Calculated properties

clean InAs(001) beta2(2x4), reaction H2O(g) → OH* + H* (dissociative adsorption) at the two atoms of one dimer (bare As and bare As), the dimer is a top one, 2.96 nm² cell / HSE06-D3(BJ)//r2SCAN+rVV10 (remark: not checked against measurements) / reaction energy (from the separated reactants to the product): 1.35 eV